Simulation summary

Calculations on tin sulfide (SnS2) in Fd-3m (-3.6% strain along the [001] axis, no transverse cell relaxation) with DFT (LDA) yield an elastic strain energy of 7.018 meV atom⁻¹ and a uniaxial stress σ (positive in tension) of -2.862 GPa.

Calculations on intermetallic TiNbMoCu in F-43m (+1% isotropic strain within the (001) plane) with optB88-vdW yield a mean density of states in a window of roughly ±0.2 eV centred on E_F of 0.988 states/eV per atom, an avg. Fermi velocity v_F of 3.359 10⁵ m/s, an elastic strain energy of 1.498 meV atom⁻¹ and an average in-plane stress (σ_xx + σ_yy)/2 (tensile > 0) of 1.567 GPa.